When RaHfO3 (#221) is calculated with DFT (r2SCAN), the volume is 15.0 Å³/atom.

We ran DFT (r2SCAN) on Sc4As2Se3 (#12) (no spin) and found that its density is 4.61 g/cm³ and its cohesive energy is 4.99 eV/atom.